## LiRhSiO4 [P4122]
r²SCAN results
magnetic moment per atom: 0.00 Bohr magnetons per atom

## Ba₃ClInO₄ [P4̄3m, cubic]
r²SCANh results
magnetic moment per atom: 0.00 Bohr magnetons per atom

## AuN₃Tm₄ [Cmcm, orthorhombic]
r²SCAN results
remark: 4f moments left out; the magnetic order is undecided
magnetic moment per atom: 0.04 Bohr magnetons per atom

## C14 Laves phase Cu₃Mg₂Si
GGA-PBE results
magnetic moment per atom: 0.00 Bohr magnetons per atom

## OPoS [P4/nmm, tetragonal]
r²SCAN results
magnetic moment per atom: 0.00 Bohr magnetons per atom

## Sr2RhSbO6 [P21/c]
r²SCAN+rVV10 results
magnetic moment per atom: 0.00 Bohr magnetons per atom

## IrBi2 [P21/c]
r²SCAN results
magnetic moment per atom: 0.00 Bohr magnetons per atom

## barium hafnium sulfide [P6₃/mmc, hexagonal]
r²SCAN+rVV10 results
magnetic moment per atom: 0.00 Bohr magnetons per atom

## Gd3FeO6 [Cmc21]
GGA-PBE results
magnetic moment per atom: 1.60 Bohr magnetons per atom

## B₄Co₂LaNi₂ [P4̄, tetragonal]
r²SCAN results
magnetic moment per atom: 0.00 Bohr magnetons per atom

## La₂Si₃SnZr₃ [P2₁, monoclinic]
r²SCAN results
magnetic moment per atom: 0.09 Bohr magnetons per atom

## F₆GdSc [Imma, orthorhombic]
GGA-PBE results
magnetic moment per atom: 0.00 Bohr magnetons per atom

## Al₂BaSe₄ [Cccm, orthorhombic]
HSEsol results
magnetic moment per atom: 0.00 Bohr magnetons per atom

## CuLi₆O₁₀ [Cm, monoclinic]
GGA-PBE results
magnetic moment per atom: 0.06 Bohr magnetons per atom

## MgFe3O2(PO4)2 [P21/m]
r²SCAN+U results
magnetic moment per atom: 0.00 Bohr magnetons per atom

## B₃O₃P [Amm2, orthorhombic]
r²SCAN results
magnetic moment per atom: 0.00 Bohr magnetons per atom